DFT results

formula  symmetry  case  method  remark  result  measured
CsAcF4  P4/mmm, no. 123  +2% uniaxial deformation along [001]  HSE06+BSE  -  binding energy of the lowest direct exciton 1.150 eV; refractive index at 589 nm with excitons 1.600  -
KHBrI  Pm, no. 6  -  G0W0+BSE  -  binding energy of the lowest direct exciton 1.009 eV; energy of the lowest bright exciton 5.468 eV; refractive index at 589 nm with excitons 1.737  -
BaLa2SnO6  R3, no. 146  -  HSE06+BSE  doubtful  binding energy of the lowest direct exciton 0.487 eV; refractive index at 589 nm with excitons 2.072  -
karrooite (MgTi2O5)  -  -  HSE06+BSE  -  binding energy of the lowest direct exciton 0.724 eV; energy of the lowest bright exciton 3.986 eV; refractive index at 589 nm with excitons 2.250  refractive index 2.11 (at 589 nm, least principal value)
thortveitite-type Sc2Ge2O7  C2/m  -1.5% biaxial strain in the (100) plane  HSE06+BSE  -  binding energy of the lowest direct exciton 0.804 eV; energy of the lowest bright exciton 5.562 eV; refractive index at 589 nm with excitons 1.965  unstrained Sc2Ge2O7 (C2/m): refractive index 1.847
Sr2FeTaO6  Fm-3m  -  HSE06+BSE  not the ground state  binding energy of the lowest direct exciton 0.502 eV; refractive index at 589 nm with excitons 2.178  -
CaInCl3  Cmcm, no. 63  -  G0W0+BSE  -  binding energy of the lowest direct exciton 0.809 eV; energy of the lowest bright exciton 4.870 eV; refractive index at 589 nm with excitons 2.003  -
hexagonal LiO  -  biaxial ε_∥ = -0.8%, (0001) plane  HSE06+BSE  -  binding energy of the lowest direct exciton 2.525 eV; energy of the lowest bright exciton 3.538 eV  -